DFT results

Q: What does ωB97M-V//ωB97X-D3(BJ) give for the gas-phase protolysis TaClF4 + HCl → TaCl2F3 + HF?
A: The Eckart tunneling coefficient of the highest-lying transition state at 100 °C is 1, the Eckart tunneling coefficient of the highest-lying transition state at 200 °C is 1, the Eckart tunneling coefficient of the highest-lying transition state at 300 °C is 1 and the Eckart tunneling coefficient of the highest-lying transition state at 400 °C is 1.

Q: What does HSE06 ΔSCF give for an O atom (bonded to 2 Si at 1.63 to 1.66 Å with an angle of 133°; 3.6 Å from the defect's centre; 0.8 Å into the amorphous SiO2 from the Si/SiO2 interface at the channel's upper face) at a Si dangling bond (backed by three Si) (charge 0; spin moment 1 μB; 0.5 Å into the Si from the Si/SiO2 interface at the channel's upper face) in a stack of Al2O3/SiO2 on Si(001) (remark: atoms' shifts narrowly missed their lab check; one small model of the interface; the mean of any spin-split line)?
A: The O 1s CLS vs. the same atom with the defect absent is -0.01 eV.

Q: What does r2SCAN+rVV10 give for the etch step CCl4(g) → CCl3 (near the surface, with no covalent bond to it) + Cl (on 1 Al), with the surface's Al-O formed, where the CCl3 is held as a cation (CCl4 breaking its C-Cl bond) on bare a-Al2O3 (supercell cross-section 1.11 nm²) (remark: one patch of a glass that a learned potential made; so low a frequency is only rough)?
A: The lower bound on the imaginary frequency of the transition state is 110 cm^-1.

Task: estimate the rev-vdW-DF2 result for the reaction Ru(C6H6)(chd)* → Ru(chd)* + C6H6* on Al-terminated RuAl(100) precovered with 22.3 Ru per nm² (1.61 nm² cell, chd: 1,3-cyclohexadiene) (remark: this method missed its lab check on clean surfaces' barriers; the surface itself rearranges; an adsorbate's ring lies on the surface, and has nearly left its metal; it may split as it lands; the saddle has no imaginary mode on a rigid slab; the program warned about an electronic state; the search may have missed a lower arrangement of the layer; an earlier saddle may be higher).
Answer: Ea from the adsorbed reactant 0.18 eV

Q: What does PBEsol on HSE06 geometries give for hafnium replacing gallium (HfGa) in 3C-gallium phosphide (charge -1, spin 1, about C3v symmetry, nucleus: Hf with 4 P at 2.48 to 2.49 Å, part of the defect and with the most spin)?
A: The net spin within the atom's Voronoi cell is 0.717 electrons.

Task: estimate the r2SCAN+rVV10 result for a shorted metal-ferroelectric-metal structure of Pca2_1 Hf0.5Zr0.5O2(001) with W(110) as top and bottom electrodes (thickness 8 cation planes, ordered alloy, bcc W electrodes strained onto the film, abrupt single-domain, P with respect to cubic fluorite, top interface with its first electrode layer replaced by Ru, P directed toward the top) (remark: not checked against measurements; an electrode reconstructed).
Answer: P⊥ (E = 0, mid-film structure, vs. cubic fluorite) 62.2 μC cm⁻², electric displacement field (D) at the film midplane 64.5 μC cm⁻² and εzz at the film center (relative to bulk at the same in-plane lattice) -0.4 %

Task: estimate the PBEsol on r2SCAN geometries result for vacancy-mediated migration of manganese in ScAl in Pm-3m, cubic (replacing scandium, with a scandium-site vacancy as its partner) (remark: not checked against measurements; the whole cell distorts, so it may depend on the cell's size; an upper bound; activation energies built on it missed their lab check).
Answer: activation energy for migration in three dimensions 1.72 eV and maximum saddle-point energy of the dopant-moving jumps, with the lowest dopant–vacancy pair as zero 1.53 eV

Q: What does r2SCAN give for a regular Si-O bond in the near-interface region of SiO2 on the polar surfaces of Al0.25Ga0.75N (1.4 Å into the amorphous SiO2 from interface 2, the N face, (000-1), of Al0.25Ga0.75N against SiO2, total charge 0, reaction: Si-O + H2 → Si-H + H-O) (remark: one path at one site in one model; the bonds that change differ from those named; not checked against measurements)?
A: The apparent activation energy relative to the separated neutral site and gas-phase H2 is 2.95 eV.

Task: estimate the RPBE result for volume diffusion of O in fcc Ag (remark: the same calculation in r2SCAN missed its lab check).
Answer: relative energy of substitutional O, referenced to the most stable O state there 0.27 eV and relative energy of interstitial O, referenced to the most stable O state there 0.00 eV

Task: estimate the RPBE ΔSCF on r2SCAN+rVV10 geometries result for an F atom (bonded to Hf; one of 2 alike) of intact adsorbed HfF4 on bare Co(0001) surface (adsorption density 1.19 nm⁻²) (remark: its lab check passed, but had no case like this).
Answer: F 1s BE (vs. EF, one-point calibration to experiment) 684.53 eV

Q: What does r2SCAN+rVV10 give for the ligand transfer F* + SOCl2 → Cl* + SOFCl, which hands Cl to a top Zr atom (originally bonded to 5 F and 3 O) on fluorinated (-111) facet of m-ZrO2 carrying 18.0 F per square nanometre (1.33 nm^2 surface supercell) (remark: not checked against measurements; other bonds change too; the ligand ends on another atom; the starting site has a lower form; the surface is metastable, as it has a lower form)?
A: The ΔEr from isolated reactants to desorbed products is 0.37 eV.

Task: estimate the RPBE on r2SCAN geometries result for vacancy-mediated migration of yttrium in tungsten disilicide in I4/mmm, tetragonal (replacing tungsten, with a tungsten-site vacancy as its partner) (remark: not checked against measurements; may not be converged with the cell's size).
Answer: solute–vacancy binding energy (positive = attractive) 0.25 eV

Q: What does optB88-vdW//rev-vdW-DF2 give for the reaction CH3C(CH2)CH2* → tmm* + H* on Al/Cu-terminated η2-CuAl(001) (axes b < c < a) (tmm: trimethylenemethane) (remark: not checked against measurements)?
A: The reaction energy with each species adsorbed separately is -0.36 eV.

Task: estimate the r2SCAN+rVV10 result for one N2 molecule in La2Si2O7 in non-crystalline form (at one cell's bottleneck, in a ring of 2 La, 3 Si and 5 O atoms, centred 0.7 Å from the nearest atom of the undisturbed glass, closest contact N to O 2.47 Å, at the transition state) (remark: a learned potential made the glass; bonds of the glass change).
Answer: net charge of the molecule from Bader analysis -0.11 e, bond distance within the molecule 1.122 Å, maximum atomic displacement of the glass 2.22 Å, strain energy stored in the glass 1.41 eV and strain energy still stored in the matrix after removal of the gas species 0.12 eV

Q: What does ωB97M-V//ωB97X-D3(BJ) give for gaseous As(NEt2)2(OH) (name: bis(diethylamino)(hydroxy)arsine) (remark: not checked against measurements)?
A: The vertical ionization potential is 7.72 eV and the IE_ad is 7.21 eV.

Task: estimate the ωB97X-D3(BJ) result for the transition state on the gas-phase abstraction pathway from Al(C2H5)3 + F to Al(CH3CH)(C2H5)2 + HF (on the doublet surface).
Answer: C-H distance (breaking bond) 3.07 Å, Mayer bond order of the scissile carbon–hydrogen bond 0.00, incipient F–H bond distance 0.94 Å and Mayer bond index for the forming F-H bond 0.91

Task: estimate the HSE06 on r2SCAN+rVV10 geometries result for polar orthorhombic HfO2 (space group 29) with cation-site Sr at 3.12% and compensating O vacancies on 1.56% of the O sublattice (epitaxially strained to the (001) plane of the polar phase at +2% biaxial strain, in its own lowest-energy orientation, single Hf31SrO63 SQS) (remark: not checked against measurements).
Answer: highest occupied electronic level measured from that of the polar Pca2_1 film, with energies lined up at the anions -0.09 eV and anion-aligned conduction band edge, with the polar Pca21 film's conduction band edge as zero 0.08 eV

Q: What does r2SCAN give for bismuth replacing nitrogen (BiN) in hafnium nitride in Fm-3m, cubic (chemical potentials bounded by the elemental phases or spontaneous vacancy formation, competing compounds not considered) (remark: not checked against measurements)?
A: The solution energy of Bi under Hf-rich conditions, relative to bulk Bi is 9.14 eV and the solution energy of Bi under N-rich conditions, relative to bulk Bi is 10.02 eV.

Q: What does r2SCAN give for H diffusion along the coincidence interface of Cu(111) with C-terminated 3C-SiC(-1-1-1) (13:9 coincidence cell, rotation angle 13.9°, SiC strained by -1.4% and -1.4%) (remark: this method missed its lab check; an idealized interface)?
A: The migration activation energy Em of the H interstitial along [-101] is 0.49 eV and the migration activation energy Em of the H interstitial along [1-21] is 0.49 eV.

Task: estimate the PW6B95-D3(BJ)//ωB97X-D3(BJ) result for the gas-phase conversion of PtF6 to Pt(CH3CH2O)F5 via protonolysis by CH3CH2OH with release of HF (remark: the same calculation in ωB97M-V missed its lab check on activation energies; strong spin-orbit coupling is left out).
Answer: enthalpy of the activated complex at 298 K relative to the separated-reactant asymptote (triplet route, elementary step 2 of 2) -48.2 kJ/mol

Q: What does HSE06 + transition-state theory with a kT/h prefactor give for an Ga3≡N• dangling bond near the HfO2/GaN(0001) interface (1.1 Å into the GaN from interface 2, the N face, (000-1), of GaN against HfO2, total charge +1, reaction: N-H + H on an anion → bare N + H2) (remark: one path at one site in one model; the bonds that change differ from those named; may include a change elsewhere in the stack; more than one step, with one saddle converged; a lower spin state wasn't relaxed; not checked against measurements)?
A: The log10 kf (kf in s⁻¹, ZPE-corrected) at 125 °C is -55.3 and the log10 kf (kf in s⁻¹, ZPE-corrected) at 400 °C is -27.2.

Q: What does ωB97M-V/C-PCM//B3LYP-D4 give for Si-Si bond oxidation by H2O2 in water (silicon cluster model Si(SiH3)(OH)2-SiH3) (no additional explicit waters, 1 M etchant, concerted oxidation) (remark: this method missed its lab check)?
A: The Gibbs free energy of the reactant complex relative to the separated reactants at 25 °C is 21.4 kJ/mol and the free energy of the product complex with respect to the isolated reactants at 25 °C is -540.7 kJ/mol.

Task: estimate the HSE06 on r2SCAN geometries result for a Zn atom (bonded to 4 O; to 5 O without the defect; 3.95 Å from the defect) at an O vacancy (charge +2; the missing O was bonded to 4 Zn; nearest metals Zn at 1.9 Å, Zn at 2.1 Å, Zn at 2.4 Å, Zn at 2.9 Å and Zn at 2.9 Å) in amorphous oxide of In and Zn in the atomic ratio 1:3 (remark: such values missed their lab check; a learned potential made the glass).
Answer: ⁶⁷Zn quadrupole coupling C_Q (eQV_zz/h) 14.8 MHz

Q: What does HSE06 on r2SCAN+rVV10 geometries give for rock salt-type GaN:Li,Ta (8.33% Li, 8.33% Ta, relative to all cations) (fully relaxed, single Ga40Li4Ta4N48 SQS) (remark: the same calculation in r2SCAN+rVV10 missed its lab check)?
A: The E − Ewz is 590.3 meV per formula unit.

Q: What does r2SCAN+rVV10 give for a vacuum-separated HfO2 (010) slab containing 6 cation planes and constructed from the non-centrosymmetric orthorhombic structure (space group Pca2_1) (c as the polar axis, biaxial strain of -3%, no adsorbates) (remark: not checked against measurements; it may have no barrier to the lower form; only metastable)?
A: The surface energy σ (mean of both faces, relative to the equally strained crystal) is 2.38 J m⁻², the total energy referenced to the zero-strain bulk monoclinic phase (space group P21/c) is 741.3 meV per cation, the ΔE above the lowest-energy configuration found for the same film is 162 meV per cation and the magnitude of the vacuum-level step across the film is 0.00 eV.

Task: estimate the rev-vdW-DF2 on r2SCAN+rVV10 geometries result for one Sc atom on free-standing monolayer h-BN with a Stone-Wales defect (remark: the same calculation in r2SCAN+rVV10 missed its lab check; the highest hop lies on one face, not in the crossing).
Answer: ΔETS for atom permeation, referenced to the gas-phase atom -1.24 eV and energy of the penetration transition state referenced to the adatom on the pristine sheet -0.71 eV

Q: What does r2SCAN give for an In atom (bonded to 6 O at 2.14 to 2.28 Å) (the higher in coupling of 2 such) in amorphous oxide of In and Zn in the atomic ratio 2:1 (non-defective cell, melt-quench realization 6) (remark: such values missed their lab check, which had only other elements; a learned potential made the glass)?
A: The indium-115 quadrupolar coupling C_Q is 187 MHz and the electric-field-gradient (EFG) asymmetry η is 0.41.

Q: What does r2SCAN give for an O atom (bonded to 3 Ga; 2.95 Å from the defect) at interstitial H (charge +1; as a hydroxyl; nearest metals Ga at 2.4 Å, Ga at 2.5 Å, Ga at 2.6 Å, In at 2.8 Å and Ga at 2.8 Å) in amorphous oxide of In and Ga in the atomic ratio 1:5 (remark: not checked against measurements; a learned potential made the glass; without the cell's charged background, about 0.2 eV higher per unit of positive charge; with the core hole its sign may differ)?
A: The O 1s BE shift (initial state only) vs. mean O BE of the defect-free film is 0.76 eV and the O 1s BE shift (initial state only, same atom, defective minus pristine) is 0.20 eV.

Q: What does r2SCAN give for O vacancy in the vicinity of the a-SiO2/a-La2O3 interface (1.2 Å into the amorphous SiO2 from interface 1, total charge 0, reaction: Si-Si + HF → Si-F + H-Si) (remark: one path at one site in one model; may include a change elsewhere in the stack; not checked against measurements)?
A: The forward activation energy is 1.52 eV.

Task: estimate the r2SCAN result for Cl on C's site next to Sc on Si's site in 4H-SiC in P63mc (4H polytype, charge +2, on the C site with 4 Si at 1.89 Å and the Si site with 4 C at 1.88 to 1.89 Å, atom: Cl with 3 Si at 2.28 Å and 1 Sc at 2.49 Å, part of the defect).
Answer: net Bader charge on Cl in the ground state -0.90 e

Task: estimate the RPBE ΔSCF on r2SCAN+rVV10 geometries result for a Cl atom (bonded to 3 Au of the surface) of the adsorbed product of the step TiCl4 → TiCl3* + Cl* on bare Au(111) surface (adsorption density 0.86 nm⁻²) (remark: not checked against measurements; the real surface's full reconstruction is left out; the product may have lower forms).
Answer: Cl 2p3/2 binding energy shift relative to Cl bonded to Ti in gas-phase TiCl4 (work function of the adsorbate-free surface added) -3.43 eV

Task: estimate the LDA result for wurtzite AlN with 8.33% Ga and 8.33% Lu on the cation sublattice (zero external stress, single Al40Ga4Lu4N48 SQS cell, lowest-lying free (unconstrained) switching path found, 48-f.u. cell) (remark: not checked against measurements).
Answer: activation barrier for ferroelectric switching 88.6 meV per formula unit